Task: estimate the optB88-vdW//r2SCAN+rVV10 result for the reaction [C4H9O3P]H* + Ru(EtCp)2 → [C4H9O3P]Ru(EtCp)* + EtCpH (Ru(EtCp)2 = bis(ethylcyclopentadienyl)ruthenium) at a full inhibitor layer of butylphosphonic acid (bound by BuPO3H2 → PC4H10O3* + ½ H2; 5.9 per nm²) on bare Mo(110) (1.54 nm² cell) (remark: not checked against measurements; a structure isn't fully relaxed; from a constrained structure, not a true saddle).
Answer: ΔE‡ relative to the separated reactants 7.38 eV and energy barrier with respect to the adsorbed state 8.07 eV

Q: What does scalar-relativistic ωB97M-V give for an isolated K⁰–Re⁰ atom pair (lowest-energy state found, with respect to the isolated atoms) (remark: not checked against measurements; lacks spin-orbit coupling, which matters here)?
A: The E_int at R = 1.6 Å is 12.30 eV, the E_int at R = 1.8 Å is 5.859 eV, the E_int at R = 2 Å is 3.316 eV, the E_int at R = 2.2 Å is 1.770 eV, the E_int at R = 2.4 Å is 0.877 eV and the E_int at R = 2.6 Å is 0.359 eV.